Computed values

zinc-blende aluminum phosphide in F-43m, no. 216, substitutional yttrium impurity at the aluminum site | r²SCAN | shortest Y–P separation, defect charge 0 2.61 Å | Y dopant offset from the lattice site at q = 0 0.17 Å